DFT results

Task: estimate the transition-state theory on optB88-vdW//r²SCAN+rVV10 (no better than guessing on published processes) result for the initial uptake of methoxo(methyl)bis(methylcyclopentadienyl)hafnium with no inhibitor on bare Pt(111) versus amorphous SiO2 with 4.1 OH per nm² (precursor at 10 Pa) (remark: r2SCAN+rVV10 missed its lab check on sticking probabilities; first steps on ideal surfaces, not a film's selectivity; one patch of a glass that a learned potential made; the reference surface relaxed to a lower form; the slab has a lower form; this approach missed its lab check on selectivity; uptake on Pt(111) may be too high).
Answer: log10 of the uptake rate on Pt(111) over that on SiO2 (150 °C) 0.0, log10 of the uptake rate on Pt(111) over that on SiO2 (250 °C) 0.0 and log10 of the uptake rate on Pt(111) over that on SiO2 (350 °C) 0.1